Q: What does LDA give for ScF3 (space group Pm-3m)?
A: The polycrystalline P-wave velocity is 7.838 km/s, the polycrystalline shear wave velocity is 3.921 km/s and the elastic Debye temperature θD is 524.3 K.

Q: What does r²SCAN give for Ni5PdFe6 (space group Cmmm)?
A: The polycrystalline P-wave velocity is 5.850 km/s, the polycrystalline shear wave velocity is 3.025 km/s and the elastic Debye temperature θD is 445.5 K.